DFT results

Task: estimate the optB88-vdW//rev-vdW-DF2 result for bond cleavage in HCOOH* to yield HCOO* and H* on Ir(111) with an acetylacetonate adlayer of 1.9 ligands nm⁻² (1.61 nm² cell, acac: acetylacetonate) (remark: not checked against measurements).
Answer: surface reaction energy ΔE, each adsorbate in its own cell -0.65 eV

Q: What does r2SCAN give for an O atom (bonded to 1 In, 1 Ga and 1 Zn; to 1 In, 1 Ga and 2 Zn without the defect; 3.32 Å from the defect) at an O vacancy (charge +2; the missing O was bonded to 3 In; nearest metals In at 2.3 Å, In at 2.5 Å, In at 2.8 Å, In at 3.0 Å and In at 3.1 Å) in amorphous In-Ga-Zn-O (In:Ga:Zn = 4:1:1) (remark: such values missed their lab check; a learned potential made the glass)?
A: The ¹⁷O quadrupole coupling C_Q (eQV_zz/h) is 3.40 MHz and the asymmetry parameter of the nuclear quadrupole interaction is 0.70.

Q: What does r2SCAN+rVV10 give for Hf0.5Zr0.5O2 (polar orthorhombic Pca2₁) doped with Er on 6.25% of the cation sublattice and charge-balanced by vacancies on 1.56% of O sites (biaxially strained (0%) (111) film, single Hf15Zr15Er2O63 SQS, coherent polarization reversal through the tetragonal structure) (remark: not checked against measurements)?
A: The energy barrier for polarization reversal is 48.1 meV per formula unit, the ΔE(reversed − initial), same dopant site occupancy is 14.6 meV per formula unit, the switched charge density along c divided by two (Ps) is 49.0 μC cm⁻² and the out-of-plane component of the spontaneous polarization (Ps) is 28.5 μC cm⁻².

Q: What does r2SCAN+rVV10 give for the reaction O-H* + HfCl4 → O-HfCl3* + HCl (first ligand exchange) on hydroxylated monoclinic HfO2(-111), with 2.3 terminal OH and 2.3 bridging OH per nm² (1.31 nm² cell)?
A: The bond distance of the new Hf-O bond in the product state is 2.00 Å.

Task: estimate the PBE0-D3(BJ)/SMD//B3LYP-D4 result for HF2⁻-mediated Ti–O bond scission in the TiO2 model cluster Ti(OH)3-OTi(OH)3 in water (1 supplementary explicit water, [etchant] 1 mol/L, the new group coordinating to the metal as the first step) (remark: this method missed its lab check; includes the metal's uptake of water; the metal may hold too few waters; with so few waters the separated reactants lie too high, so the etchant seems too reactive; forms with a further bridge, which can be much lower, were left out).
Answer: Gibbs free energy of the product complex relative to the separated reactants at 25 °C -16.1 kJ mol⁻¹

Task: estimate the r2SCAN+rVV10 result for a free-standing (110) slab of nonpolar orthorhombic (Pbcn) ZrO2 with 6 cation layers (indexed with a = 5.0 Å, b = 5.6 Å, c = 5.2 Å, no adsorbates, symmetry imposed) (remark: not checked against measurements; the Pbcn crystal isn't quite a minimum; keeps its phase only while its symmetry is held).
Answer: E_surf (mean of both faces) 1.72 J/m^2, total energy relative to the bulk m-phase (P21/c) 492.4 meV per cation, ΔE above the lowest-energy configuration found for the same film 44 meV per cation and size of the vacuum-level shift from one face to the other 0.00 eV

Q: What does HSE06 give for interstitial H in zinc-blende GaP (space group F-43m) (net spin 1 μB at charge 0 and 0 μB at charge -1, in a metastable form at charge 0) (remark: one charge is never the lowest (negative U); such energies were too low in their lab check)?
A: The vertical photoluminescence energy for electron capture at charge 0 is 1.11 eV, the vertical photoionization energy for electron emission from charge state -1 is 2.05 eV, the Eem for hole capture at q = -1 (vertical, if radiative) is 0.21 eV and the E_opt (vertical), hole photoionization to the valence band from charge 0 is 1.15 eV.

Task: estimate the ωB97X-D3(BJ) result for gaseous MgH(NEt2)⁺ (doublet, cation of: (diethylamido)hydridomagnesium).
Answer: centre-to-ligand Mg–H distance 1.663 Å, Mg–N separation 2.060 Å and H-Mg-N bond angle 180 °

Q: What does r2SCAN give for interstitial O at the coincidence interface of RuAl(110) with O-terminated α-quartz SiO2(0001) (most energetically favourable site, 1 impurity atom per 1.26 nm², cell matching 10:6, misorientation 0°, strain on SiO2 1.1%/-1%) (remark: an idealized interface, with no sites tried inside the SiO2; the partner has distorted; may not be fully relaxed; the host has moments that may be an artifact; the interface was relaxed in a higher electronic state)?
A: The nearest Al neighbour distance from the O solute is 1.80 Å, the nearest Ru neighbour distance from the O solute is 2.12 Å, the Bader charge on the O solute atom is -1.56 e and the site volume of the O solute from Voronoi tessellation is 12.9 Å^3.

Task: estimate the ωB97M-V/C-PCM//B3LYP-D4 result for the oxidation of the Si-C bond in Si(OH)2F-CH3 (a low-k organosilicate cluster model) by HO2⁻ in aqueous solution (stepwise oxidation mechanism, 3 additional explicit waters, etchant concentration 1 mol/L) (remark: this method missed its lab check; probably too high, as this functional overestimates saddles with a long O-O bond).
Answer: Gibbs free energy barrier at 25 °C (largest rise from the reactants or any preceding minimum) 132.8 kJ mol⁻¹ and log10 of the pseudo-first-order Eyring rate constant per bond in s⁻¹ at 25 °C and 1 mol/L etchant -10.5

Q: What does r2SCAN+rVV10 give for Hf0.5Zr0.5O2 (polar orthorhombic Pca2₁) doped with Ga on 12.5% of the cation sublattice and charge-balanced by vacancies on 3.12% of O sites ((001) film, -2% biaxial strain, one Hf14Zr14Ga4O62 SQS)?
A: The ⟨δ_polar⟩ of the anions from fluorite sites is 0.255 Å.

Q: What does DD-PBE0 on HSE06 geometries give for a defect pair of substitutional C on the O site and substitutional Ta on the Hf site in HZO (space group #7) (polar orthorhombic phase, alternating Hf/Zr (001) layers, charge state 0, S = 1/2, O site coordinated by 2 Hf and 1 Zr (average distance 2.11 Å), approximately C1 symmetry) (remark: this charge is never the stable one)?
A: The total net spin on carbon atoms is 0.67 electrons, the total net spin on hafnium atoms is 0.01 electrons, the total net spin on oxygen atoms is 0.24 electrons, the total net spin on tantalum atoms is 0.07 electrons and the total net spin on zirconium atoms is 0.01 electrons.

Task: estimate the HISS result for substitutional C on an O site with added H near the amorphous Al2O3/amorphous InGaZnO4 interface (1.2 Å into the a-InGaZnO4 from interface 1) (remark: one site in one model; one charge is only metastable; the glass itself may hold the carrier; the passivant doesn't stay bonded at the defect; includes a wider rearrangement of the stack; its depth differs with its charge; the same calculation in HSE06 missed its lab check).
Answer: +5/+1 CTL referenced to the VBM of amorphous InGaZnO4 3.62 eV, +1/0 CTL referenced to the VBM of amorphous InGaZnO4 4.42 eV and +1/-1 CTL referenced to the VBM of amorphous InGaZnO4 3.93 eV

Task: estimate the r2SCAN+rVV10 result for Si,Ce:Hf0.5Zr0.5O2, orthorhombic Pbcn, 3.12% Si + 3.12% Ce on cation sites (zero external stress, random alloy modelled by one Hf15Zr15SiCeO64 SQS) (remark: not checked against measurements).
Answer: energy relative to the polar orthorhombic Pca2_1 phase 75.2 meV per formula unit

Q: What does HSE06 give for a defect pair of N on the O site and N on the O site in disilicon dinitride oxide (space group #36) (charge -1, spin 1/2, about Cs symmetry, nucleus: Si with 1 O at 1.62 Å and 3 N at 1.72 Å, 4.17 Å from the atom with the most spin, mean of 2 alike) (remark: this charge is never the stable one; the isotropic part lacks core polarization)?
A: The smallest-magnitude principal value of the ²⁹Si hyperfine tensor is -4.13 MHz, the middle principal silicon-29 HFC value by magnitude is -4.32 MHz and the largest-magnitude principal component of A(²⁹Si) is -6.21 MHz.

Q: What does rev-vdW-DF2 give for the reaction MoH2Cp2* → MoH2(Cp)* + (Cp)* on Si-terminated tetragonal MoSi2(112) precovered with 4.8 CH3 per nm² (A = 1.65 nm²) (remark: this method missed its lab check on clean surfaces' barriers; the surface itself rearranges; the layer rearranges into a higher form than its reference, and a lower one may exist; DFT didn't follow the whole path)?
A: The activation barrier relative to the adsorbed reactant is 2.76 eV and the transition-state level on the energy profile, with the gas-phase reactant as zero is 2.32 eV.

Task: estimate the DD-PBE0 on HSE06 geometries result for Pd on Al's site in wurtzite AlN (space group P63mc) (charge 0, spin 3/2, about C3v symmetry, nucleus: Al with 4 N at 1.87 to 1.90 Å, 3.11 Å from the atom with the most spin, mean of 3 alike) (remark: the isotropic part lacks core polarization).
Answer: isotropic hyperfine parameter a for ²⁷Al -0.99 MHz and b(²⁷Al) = (A∥ − A_iso)/2 0.45 MHz

Q: What does LAK on r2SCAN geometries give for Zn2SnO4 (P4122) doped with 3.1×10^21 cm^-3 Ti on Sn sites (25% substitution) (periodic neutral impurities, r2SCAN lattice of the undoped host, spin-orbit coupling neglected) (remark: not checked against measurements)?
A: The dopant-induced VB edge shift (host-core reference) is 0.006 eV, the unfolded spectral weight of the valence band maximum is 96 %, the fraction of the valence band edge state on titanium is 0.3 %, the CBM energy of the doped crystal relative to the pristine CBM, after alignment at the host cores is 0.323 eV, the conduction-band-edge spectral weight after doping is 91 % and the projection of the CBM state onto Ti is 1.3 %.

Task: estimate the HSE06 (partly with r2SCAN force constants) + T-matrix and Boltzmann transport result for substitutional S on the O site in corundum (alumina) (q = +4, S relaxed off-site to a vacancy–interstitial-like geometry, no electron–phonon scattering, defect density 1e20 cm⁻³, isotropic average) (remark: the same calculation in r2SCAN missed its lab check on dopants that give free carriers; the defect's scattering is probably a little low).
Answer: thermal conductivity (lattice part, 200 K) 34.8 W m⁻¹ K⁻¹, thermal conductivity (lattice part, 400 K) 18.0 W m⁻¹ K⁻¹ and thermal conductivity (lattice part, 600 K) 12.9 W m⁻¹ K⁻¹

Q: What does RPBE//r2SCAN+rVV10 give for the ligand transfer F* + B(CH3)3 → CH3* + BF(CH3)2, which hands CH3 to a top Al atom (originally bonded to 6 F) on 6-coordinate surface site on α-AlF3(01-12) (cell area 1.92 nm²) (remark: not checked against measurements)?
A: The lowest bound-state energy found, referenced to the separated reactants is 0.25 eV and the reaction energy from the most strongly bound state found to the separated products is 0.24 eV.

Task: estimate the RPBE result for zinc at the Σ3 (112)[1-10] symmetric tilt grain boundary in fcc rhodium (one solute per 0.71 nm² of boundary area) (remark: only its sign in r2SCAN was checked against measurements).
Answer: Rice-Wang change in cleavage work per impurity atom (negative when embrittling), impurity at its minimum-energy site on either cleaved surface -0.63 eV

Task: estimate the optB86b-vdW on r2SCAN geometries result for La migration by the vacancy mechanism in W (space group Im-3m) (on W's site, paired with a vacancy of W) (remark: not checked against measurements).
Answer: migration energy for three-dimensional diffusion 2.64 eV and E_saddle,max (solute hops) − E_min (solute–vacancy pair) 2.64 eV

Q: What does r2SCAN give for W on one Mo site paired with F displaced from the center of a second, vacant Mo site in molybdenum (space group #229) (separated by 4.58 Å, their lattice sites by 4.46 Å, 1 host atom adjacent to both, 5 Mo around F, 108-site supercell) (remark: this method missed its lab check on indium's pairs in Cu and Ag; may include binding to the vacancy beside F)?
A: The E_bind (> 0 attractive, < 0 repulsive) is 0.007 eV.

Task: estimate the r2SCAN result for an O atom (bonded to 2 In and 2 Zn; 2.80 Å from the defect) at an O vacancy holding one H (charge +1; as H on metal; the missing O was bonded to 3 In and 1 Zn; nearest metals In at 2.2 Å, In at 2.5 Å, Zn at 2.5 Å, In at 2.5 Å and In at 3.0 Å) in amorphous In-Ga-Zn-O (In:Ga:Zn = 1:3:6) (remark: such values missed their lab check; a learned potential made the glass).
Answer: ¹⁷O quadrupole coupling C_Q (eQV_zz/h) 2.84 MHz and asymmetry parameter of the nuclear quadrupole interaction 0.27

Task: estimate the optB88-vdW//rev-vdW-DF2 result for the elementary step acac* + N2H4* -> Hacac* + NH2NH* on the Pt(111) surface (Hacac: acetylacetone (enol), acac: acetylacetonate) (remark: the same calculation in rev-vdW-DF2 missed its lab check; a lower minimum lies just before the saddle).
Answer: ΔE‡ from the separately adsorbed reactants 0.13 eV

Task: estimate the ωB97M-V/SMD//B3LYP-D4 result for the aqueous cleavage of the Ga-N bond of Ga(OH)F(H2O)-NHGa(OH)2(H2O) (a cluster model of GaN) by H2O2 (keeping its O-O bond) (3 further explicit waters, etchant at 1 mol/L, a path on which the metal first binds the new group) (remark: this method missed its lab check; the change with temperature is unreliable; the metal has fewer neighbors than in many solids, so may react far more easily than its film; the metal may hold too few waters; ωB97M-V's barriers on metals are below measured ones; forms with a further bridge, which can be much lower, were left out).
Answer: Gibbs free energy barrier at 80 °C (largest rise from the reactants or any preceding minimum) 75.7 kJ mol⁻¹ and log10 of the pseudo-first-order Eyring rate constant per bond in s⁻¹ at 80 °C and 1 mol/L etchant 1.7

Task: estimate the rev-vdW-DF2 result for Ni(C2H5)Cl on the Al-terminated (100) surface of NiAl.
Answer: adsorbate C–C bond length 1.53 Å and Ni–Cl bond distance in the adsorbate 2.35 Å

Task: estimate the r2SCAN ΔSCF on r2SCAN+rVV10 geometries result for an N atom (bonded to 2 C and Si) of intact adsorbed SiH(NMe2)3 on clean cubic TaN(100) in a distorted geometry (adsorbed at an areal density of 0.65/nm²) (remark: not checked against measurements; the thin slab distorts; the surface is metastable, as it has a lower form; the slab is probably too thin, so it may be 0.4 eV off).
Answer: initial-state part of the N 1s shift (relative to N bonded to 2 C and Si in gaseous SiH(NMe2)3, after adding the adsorbate-free surface's work function) 0.58 eV

Q: What does a collision-limit estimate on ωB97M-V//PBE0-D3(BJ) give for the gas-phase reaction InMeCl2 → InCl2 + Me (remark: not checked against measurements)?
A: The upper bound on log10(k∞/s⁻¹) at 200 °C is -11.8, the upper bound on log10(k∞/s⁻¹) at 300 °C is -6.6 and the upper bound on log10(k∞/s⁻¹) at 400 °C is -3.0.

Q: What does LAK on r2SCAN geometries give for Zn2SnO4 (P4122) with substitutional Ti_Zn on 3.12% of Zn sites, 7.7×10²⁰ /cm³ (ordered array of neutral impurities, 6 nearest-neighbor O, pure host's r2SCAN lattice, spin-orbit coupling neglected) (remark: not checked against measurements)?
A: The projection of the CBM state onto Ti is 0.8 % and the conduction-band-edge spin splitting ΔEc (minority − majority) is 0.009 eV.

Q: What does HSE06-D3(BJ)//r2SCAN+rVV10 with a ωB97M-V cluster correction give for the etch step (*Ge)2(*GeH)GeCl + HCl(g) → (*Ge)(*GeH)GeCl2 + *GeH (HCl breaking the Ge-Ge back bond) on dimerized Ge(100)-(2×1) with one terminal Ge-H bond per dimer atom (in-plane cell area of 1.28 nm²) (remark: r2SCAN+rVV10 missed its lab check on barriers)?
A: The activation energy from the adsorbed state is 1.75 eV, the E(TS) − E(separated reactants) is 1.47 eV, the reverse barrier is 1.30 eV and the overall activation energy (maximum energy increase from any state to any subsequent state) is 1.75 eV.

Q: What does rev-vdW-DF2 give for the reaction SiH2Cl2* → SiH2Cl* + Cl* on Si-terminated NbSi2(10-12) precovered with 3.9 N(CH3)2 per nm² (1.53 nm² cell) (remark: this method missed its lab check on clean surfaces' barriers; the barrier may be far too high, as the path may not begin at the reactant's lowest pose; the layer rearranges into a higher form than its reference, and a lower one may exist; getting through the layer probably has a higher barrier; the saddle is mainly another motion than the bond's breaking; it binds differently on the clean surface; further bonds break past the saddle)?
A: The change in apparent activation energy relative to the clean surface, both measured from the gas phase is 0.82 eV.